Relaxed structures from a DFT study of interstitial Au in InAlP2 (P-4m2)

They can include metastable forms and reference structures, such as a clean host or a free molecule. Learned potentials proposed many of the starting structures, and made any amorphous part.

A periodic cell (Al12AuIn12P24, net moment 1 μB), relaxed in HSE06:
49
Lattice="-4.0164 -8.0328 -5.6938 4.0164 -8.0328 5.6938 -8.0328 4.0164 5.6938" pbc="T T T"
Al -6.026 -6.068 -2.92
Al -2.08 -10.045 -2.769
Al -2.092 -5.992 -2.765
P -5.772 -4.023 -1.751
P -2.062 -12.07 -1.518
P -6.045 -8.001 -1.532
P -2.042 -8.017 -1.517
P -2.094 -3.982 -1.48
In -0.036 -12.055 -0.002
In -4.044 -8.015 0.016
In -8.074 -7.928 -0.031
In -0.057 -4.008 0.025
In -0.035 -0.035 0.049
In -4.047 -3.998 0.166
In -7.182 -3.971 0.872
P 0.002 -14.073 1.518
P -4.072 -10.038 1.53
P -0.009 -10.015 1.492
P -4.05 -6.058 1.617
P -0.04 -6.019 1.563
P -0.04 -2.022 1.595
P -4.046 -1.94 1.613
P -8.074 -6.134 1.731
P -8.076 -1.825 1.751
Al -6.151 -10.026 2.747
Al 1.961 -10.05 2.843
Al -2.007 -10.006 2.765
Al 1.974 -6.019 2.843
Al -2.031 -6.032 2.876
Al -2.039 -1.99 2.893
Al -6.038 -6.083 2.952
Al -6.028 -1.903 2.956
P -6.369 -12.061 3.91
Au -4.083 -12.179 4.098
P -2.025 -8.06 4.137
P 2 -8.038 4.133
P -6.036 -3.99 4.139
P -6.067 -8.118 4.155
P -2.057 -4.015 4.161
P -6.082 0.108 4.19
In -4.054 -8.111 5.639
In -0.006 -8.047 5.661
In -8.035 -3.98 5.679
In -4.061 -4.008 5.716
In -0.051 -4.03 5.703
P -4.134 -6.092 7.143
P -0.059 -6.05 7.224
P -4.117 -1.932 7.151
Al -2.151 -6.049 8.432

A periodic cell (Al12AuIn12P24, charge -1), relaxed in HSE06:
49
Lattice="-4.0164 -8.0328 -5.6938 4.0164 -8.0328 5.6938 -8.0328 4.0164 5.6938" pbc="T T T"
Al -6.142 -6.028 -2.969
Al -1.992 -9.977 -2.803
P -1.72 -4.011 -1.915
P -2.026 -12.026 -1.557
Au -4.019 -4.047 -1.559
P -2.004 -7.95 -1.546
P -6.07 -7.911 -1.526
In -4.047 -7.88 -0.05
In -4.035 -12.019 0.002
In -0.03 -12.049 -0.004
In -8.023 -4.041 0.016
In -0.195 -3.965 0.206
In -2.99 -3.935 0.922
P -4.085 -9.934 1.431
P -0.057 -14.083 1.485
P -0.045 -10.005 1.483
P -7.998 -2.017 1.482
P 0.035 -6.055 1.616
P -8.04 -6.02 1.577
P 0.041 -1.885 1.616
P -4.063 -6.084 1.694
P -4.078 -1.811 1.731
Al -2.107 -10.006 2.73
Al -10.034 -2.035 2.698
Al -6.023 -10.011 2.818
Al -6.066 -6.017 2.905
Al -1.997 -6.047 2.89
Al -6.095 -1.91 2.926
Al -1.99 -1.876 2.893
P -2.29 -12.039 3.903
P -5.994 -12.037 4.101
P -2.024 -8.083 4.118
P 2.019 -8.074 4.115
P -6.031 -3.968 4.143
P -1.976 -3.955 4.103
P -6.055 -8.038 4.168
P -6.175 0.07 4.256
In -0.019 -8.107 5.623
In -3.978 -3.945 5.634
In -4.015 -8.018 5.672
In -8.027 -3.955 5.68
In -4.085 0.036 5.679
P -0.094 -6.071 7.124
P -3.978 -5.958 7.145
P -4.019 -1.976 7.23
Al -6.001 -5.981 8.385
Al -2.03 -6.037 8.53
Al -5.999 -2.017 8.564
In -3.988 -4.027 11.318

A periodic cell (Al12AuIn12P24, net moment 1 μB), relaxed in HSE06:
49
Lattice="-4.0164 -8.0328 -5.6938 4.0164 -8.0328 5.6938 -8.0328 4.0164 5.6938" pbc="T T T"
Al -6.134 -6.027 -2.977
Al -2.007 -9.996 -2.824
P -1.745 -3.998 -1.776
P -2.026 -12.024 -1.56
P -2.003 -7.973 -1.558
Au -4.07 -4.119 -1.596
P -6.045 -7.903 -1.526
In -4.025 -7.902 -0.051
In -4.028 -12.017 -0.002
In -0.022 -12.039 -0.018
In -8.059 -7.995 -0.001
In -8.045 -4.027 0.022
In -0.02 -3.971 0.138
In -3.145 -3.946 0.869
P -4.089 -9.943 1.435
P -0.03 -14.057 1.504
P -0.026 -10.016 1.504
P -8.002 -1.999 1.493
P -8.043 -6.01 1.57
P 0 -6.038 1.586
P 0.005 -1.909 1.586
P -4.025 -6.114 1.715
P -4.026 -1.796 1.735
Al -2.104 -9.998 2.722
Al -10.012 -2.025 2.747
Al -6.032 -10.007 2.818
Al -1.983 -6.061 2.927
Al -6.067 -6.003 2.902
Al -6.078 -1.948 2.903
Al -1.973 -1.878 2.932
P -2.334 -12.035 3.879
P -6.008 -12.027 4.107
P -2.016 -8.092 4.132
P 2.015 -8.039 4.108
P -1.989 -3.966 4.117
P -6.048 -8.027 4.153
P -6.032 -3.972 4.151
P -6.087 0.058 4.196
In -0.007 -8.086 5.618
In -4.02 -8.013 5.666
In -8.034 -3.98 5.682
In -3.991 -3.956 5.653
P -0.086 -6.065 7.12
P -3.991 -5.974 7.161
P -4.027 -1.976 7.226
Al -5.993 -5.966 8.428
Al -2.024 -6.011 8.516
Al -6.017 -1.991 8.543
In -4 -4 11.326

A periodic cell (Al12AuIn12P24, charge +3), relaxed in HSE06 with forces of up to 0.15 eV/Å left:
49
Lattice="-4.0164 -8.0328 -5.6938 4.0164 -8.0328 5.6938 -8.0328 4.0164 5.6938" pbc="T T T"
Al -2.025 -10.037 -2.832
Al -6.076 -6.036 -2.815
Al -2.022 -6.025 -2.751
P -2.048 -12.058 -1.568
P -5.984 -4.014 -1.559
P -2.012 -8.053 -1.53
P -6.011 -8.033 -1.543
P -2.005 -4.005 -1.525
In -7.961 -4.117 -0.053
In -0.096 -11.956 -0.025
In -4.02 -8.024 0
In -0.022 -8.025 0.007
In -4.003 -4.015 0.012
In -0.01 -4.037 0.01
In -0.09 -0.09 -0.017
P -4.001 -10.036 1.533
P -3.984 -2.008 1.549
P -0.006 -14.057 1.578
P -0.008 -10.028 1.579
P -8.032 -6.05 1.592
P -3.993 -6.033 1.562
P 0.001 -6.03 1.554
P -8.013 -2.013 1.636
P 0 -2.028 1.566
Al -6.018 -10.045 2.744
Al -2.027 -10.037 2.849
Al 1.996 -6.029 2.841
Al -5.991 -5.927 2.801
Al 1.995 -10.056 2.866
Al -1.993 -6.008 2.855
Al -5.93 -1.999 2.874
Al -2.003 -2.01 2.868
P -6.05 -12.083 4.109
P -6.055 -8.01 4.113
P -1.975 -8.031 4.13
P 1.981 -8.034 4.12
P -2.007 -4.014 4.149
P -6.044 -3.998 4.175
P -6.037 -0.003 4.175
In -3.947 -7.919 5.633
Au -5.961 -10.044 5.676
In 0.005 -8.039 5.697
In -4.003 -4.007 5.669
In -0.02 -4.014 5.69
In -4.001 -0.008 5.666
P 0.001 -6.016 7.236
P -4.037 -2.004 7.24
P -4.024 -6.001 7.276
Al -1.989 -6.114 8.492

A periodic cell (Al12AuIn12P24, charge +2, net moment 1 μB), relaxed in DD-RSH-CAM:
49
Lattice="-4.0164 -8.0328 -5.6938 4.0164 -8.0328 5.6938 -8.0328 4.0164 5.6938" pbc="T T T"
Al -5.958 -6.09 -2.863
Al -2.045 -10.019 -2.771
Al -2.063 -6.001 -2.756
P -5.858 -3.999 -1.589
P -2.024 -12.036 -1.528
P -6.037 -8.023 -1.522
P -2.024 -8.01 -1.511
P -2.086 -3.982 -1.501
In -0.029 -12.007 0.013
In -8.065 -7.97 -0.021
In -4.028 -8.034 0.025
In -0.013 -8.001 0.028
In -0.061 -4.016 0.052
In -0.089 -0.024 0.141
In -3.967 -4.03 0.205
In -7.811 -3.936 0.462
P 0.027 -14.016 1.548
P -4.036 -10.051 1.565
P -0.001 -10.012 1.558
P -4.041 -6.079 1.63
P -0.026 -6.015 1.588
P -4.039 -1.968 1.635
P -0.022 -2.035 1.621
P -8.045 -6.08 1.668
P -8.053 -1.83 1.685
Al -6.098 -9.959 2.774
Al -1.998 -9.99 2.83
Al 1.966 -10.017 2.889
Al -6.026 -6.032 2.935
Al -2.013 -6.011 2.883
Al 1.985 -5.987 2.861
Al -6.026 -1.968 2.944
Al -2.023 -2.003 2.908
Au -4.134 -12.57 3.606
P -6.39 -12.014 3.968
P 2.025 -8.003 4.149
P -6.059 -8.048 4.172
P -2.013 -8.023 4.151
P -6.054 -3.999 4.163
P -2.041 -4.012 4.166
P -6.092 0.036 4.19
In 0.007 -8.12 5.655
In -4.029 -8.005 5.654
In -4.048 -3.966 5.697
In -0.025 -4.011 5.675
P -0.011 -6.066 7.198
P -4.113 -6.001 7.212
P -4.085 -1.943 7.207
Al -2.119 -6.137 8.453

A periodic cell (Al12AuIn12P24, charge +1), relaxed in DD-RSH-CAM:
49
Lattice="-4.0164 -8.0328 -5.6938 4.0164 -8.0328 5.6938 -8.0328 4.0164 5.6938" pbc="T T T"
Al -6.17 -6.031 -2.976
Al -1.994 -10.002 -2.807
Au -4.043 -4.566 -2.064
P -2.017 -12.014 -1.55
P -6.048 -7.937 -1.566
P -1.77 -3.961 -1.564
P -1.988 -7.986 -1.543
In -4.03 -7.927 -0.051
In -4.028 -11.978 -0.013
In -8.026 -7.999 0.013
In 0.012 -8.018 0.017
In -8.054 -4.015 0.096
In 0.112 -4.009 0.168
In -3.806 -3.882 0.414
P -0.014 -14.076 1.488
P -4.07 -9.94 1.481
P -7.984 -1.951 1.529
P -0.006 -10.036 1.556
P -8.026 -6.022 1.598
P -4.009 -6.033 1.639
P 0.009 -6.05 1.612
P 0.011 -1.946 1.608
P -4.017 -1.795 1.665
Al -6.024 -9.992 2.84
Al -2.08 -9.987 2.764
Al -9.953 -2.019 2.812
Al -6.034 -5.98 2.9
Al -1.992 -6.001 2.902
Al -6.053 -1.948 2.918
Al -1.984 -1.929 2.911
P -2.292 -12.018 3.972
P -5.974 -12.006 4.134
P -6.023 -8 4.143
P -2.038 -8.033 4.111
P 2.026 -8.005 4.131
P -2.015 -3.964 4.133
P -6.019 -3.966 4.164
P -6.037 0.066 4.178
In -0.02 -7.996 5.603
In -8.034 -8.012 5.666
In -4.018 -7.977 5.683
In -4.003 -3.962 5.701
P -0.107 -6.01 7.138
P -4.013 -5.977 7.227
P -4.016 -1.966 7.254
Al -5.997 -5.972 8.52
Al -2.029 -5.98 8.54
Al -6.001 -1.974 8.562
In -3.981 -4.068 11.33

A periodic cell (Al12AuIn12P24, net moment 1 μB), relaxed in DD-RSH-CAM:
49
Lattice="-4.0164 -8.0328 -5.6938 4.0164 -8.0328 5.6938 -8.0328 4.0164 5.6938" pbc="T T T"
Al -6.026 -6.067 -2.919
Al -2.08 -10.045 -2.769
Al -2.091 -5.993 -2.764
P -5.766 -4.024 -1.75
P -2.063 -12.07 -1.523
P -6.043 -8 -1.538
P -2.041 -8.018 -1.523
P -2.092 -3.982 -1.486
In -0.036 -12.055 -0.003
In -4.043 -8.015 0.016
In -8.074 -7.925 -0.034
In -0.056 -4.009 0.025
In -0.037 -0.036 0.053
In -4.04 -3.998 0.168
In -7.175 -3.97 0.868
P 0.002 -14.071 1.525
P -4.073 -10.038 1.537
P -0.009 -10.015 1.498
P -4.051 -6.059 1.624
P -0.04 -6.02 1.569
P -0.041 -2.024 1.602
P -4.047 -1.939 1.62
P -8.075 -6.132 1.732
P -8.077 -1.826 1.755
Al -6.154 -10.029 2.747
Al 1.961 -10.05 2.844
Al -2.007 -10.009 2.766
Al 1.974 -6.018 2.843
Al -2.031 -6.032 2.877
Al -2.04 -1.99 2.894
Al -6.04 -6.084 2.952
Al -6.029 -1.901 2.957
P -6.375 -12.061 3.909
Au -4.085 -12.177 4.097
P -6.069 -8.12 4.148
P -2.024 -8.061 4.13
P 2.002 -8.038 4.127
P -6.035 -3.99 4.131
P -2.056 -4.015 4.156
P -6.082 0.111 4.182
In -4.055 -8.114 5.635
In -0.005 -8.048 5.66
In -8.033 -3.98 5.679
In -4.061 -4.008 5.715
In -0.051 -4.031 5.705
P -4.137 -6.095 7.145
P -0.061 -6.053 7.23
P -4.119 -1.929 7.154
Al -2.155 -6.046 8.431

A periodic cell (Al12AuIn12P24, charge -1), relaxed in DD-RSH-CAM:
49
Lattice="-4.0164 -8.0328 -5.6938 4.0164 -8.0328 5.6938 -8.0328 4.0164 5.6938" pbc="T T T"
Al -6.147 -6.026 -2.971
Al -1.992 -9.976 -2.8
P -1.714 -4.012 -1.913
P -2.025 -12.027 -1.562
P -2.002 -7.948 -1.551
Au -4.02 -4.047 -1.56
P -6.072 -7.907 -1.533
In -4.047 -7.878 -0.054
In -4.035 -12.019 0.001
In -0.031 -12.05 -0.002
In -8.024 -4.042 0.019
In -0.183 -3.965 0.205
In -2.992 -3.934 0.918
P -4.087 -9.932 1.433
P -0.059 -14.086 1.492
P -0.046 -10.004 1.49
P -7.997 -2.016 1.489
P 0.035 -6.055 1.624
P -8.04 -6.022 1.585
P 0.042 -1.885 1.622
P -4.064 -6.083 1.696
P -4.079 -1.81 1.735
Al -2.11 -10.008 2.73
Al -10.034 -2.033 2.698
Al -6.023 -10.011 2.819
Al -6.066 -6.017 2.906
Al -1.998 -6.048 2.89
Al -6.096 -1.911 2.927
Al -1.99 -1.873 2.893
P -2.295 -12.039 3.902
P -5.992 -12.036 4.096
P -2.026 -8.085 4.111
P 2.02 -8.075 4.108
P -6.03 -3.969 4.137
P -1.975 -3.954 4.093
P -6.056 -8.038 4.164
P -6.173 0.07 4.25
In -0.02 -8.109 5.619
In -3.976 -3.944 5.633
In -4.016 -8.018 5.672
In -8.026 -3.954 5.681
In -4.084 0.036 5.68
P -0.098 -6.074 7.126
P -3.977 -5.958 7.151
P -4.019 -1.977 7.237
Al -6 -5.984 8.386
Al -2.03 -6.036 8.532
Al -5.998 -2.017 8.565
In -3.986 -4.028 11.317

A periodic cell (Al12AuIn12P24, net moment 1 μB), relaxed in DD-RSH-CAM:
49
Lattice="-4.0164 -8.0328 -5.6938 4.0164 -8.0328 5.6938 -8.0328 4.0164 5.6938" pbc="T T T"
Al -6.138 -6.024 -2.979
Al -2.007 -9.996 -2.822
P -1.74 -3.999 -1.774
P -2.026 -12.024 -1.565
P -2.002 -7.971 -1.565
Au -4.072 -4.117 -1.597
P -6.046 -7.9 -1.533
In -4.025 -7.899 -0.055
In -4.028 -12.017 -0.002
In -0.023 -12.04 -0.015
In -8.058 -7.995 -0.001
In -8.047 -4.028 0.025
In -0.013 -3.971 0.141
In -3.137 -3.945 0.865
P -4.091 -9.94 1.438
P -0.032 -14.06 1.511
P -0.028 -10.016 1.511
P -8.002 -1.998 1.499
P -8.043 -6.012 1.577
P -0.001 -6.039 1.594
P 0.005 -1.907 1.593
P -4.026 -6.112 1.717
P -4.027 -1.796 1.738
Al -2.107 -10.001 2.722
Al -10.011 -2.023 2.747
Al -6.032 -10.006 2.818
Al -1.984 -6.062 2.927
Al -6.066 -6.003 2.902
Al -6.078 -1.948 2.904
Al -1.973 -1.876 2.932
P -2.339 -12.035 3.877
P -6.007 -12.027 4.101
P -2.018 -8.094 4.125
P -6.049 -8.026 4.148
P 2.016 -8.04 4.101
P -6.032 -3.973 4.145
P -1.988 -3.965 4.108
P -6.085 0.058 4.19
In -0.007 -8.089 5.614
In -4.021 -8.012 5.666
In -8.033 -3.98 5.683
In -3.989 -3.955 5.652
P -0.09 -6.068 7.122
P -3.991 -5.974 7.168
P -4.027 -1.976 7.232
Al -5.993 -5.969 8.43
Al -2.024 -6.011 8.518
Al -6.016 -1.991 8.544
In -3.999 -4.001 11.325

A periodic cell (Al12AuIn12P24, charge +3), relaxed in DD-RSH-CAM with forces of up to 0.10 eV/Å left:
49
Lattice="-4.0164 -8.0328 -5.6938 4.0164 -8.0328 5.6938 -8.0328 4.0164 5.6938" pbc="T T T"
Al -2.025 -10.037 -2.832
Al -6.078 -6.037 -2.813
Al -2.02 -6.025 -2.753
P -2.049 -12.058 -1.575
P -5.985 -4.014 -1.565
P -2.012 -8.052 -1.536
P -6.012 -8.034 -1.547
P -2.005 -4.005 -1.532
In -7.962 -4.115 -0.052
In -0.095 -11.958 -0.027
In -4.02 -8.024 -0.002
In -0.021 -8.025 0.005
In -4.003 -4.014 0.009
In -0.01 -4.037 0.008
In -0.088 -0.088 -0.02
P -4.002 -10.036 1.54
P -0.013 -14.057 1.587
P -0.009 -10.028 1.586
P -8.031 -6.05 1.599
P -3.993 -6.032 1.569
P 0.002 -6.03 1.56
P -8.006 -2.012 1.642
P -3.982 -2.008 1.556
P 0 -2.028 1.572
Al -6.02 -10.045 2.747
Al 1.997 -6.03 2.842
Al -5.991 -5.926 2.803
Al 1.995 -10.056 2.866
Al -2.028 -10.037 2.851
Al -1.992 -6.008 2.855
Al -5.929 -1.999 2.876
Al -2.002 -2.01 2.87
P -6.049 -12.086 4.098
P -6.055 -8.006 4.102
P -1.975 -8.03 4.124
P 1.981 -8.035 4.113
P -2.008 -4.014 4.143
P -6.042 -3.996 4.17
P -6.035 -0.005 4.169
In -3.948 -7.921 5.634
Au -5.964 -10.044 5.677
In 0.005 -8.039 5.694
In -4.004 -4.008 5.669
In -0.02 -4.014 5.688
In -4.002 -0.007 5.666
P 0 -6.017 7.241
P -4.037 -2.004 7.246
P -4.024 -6.001 7.282
Al -1.991 -6.115 8.494
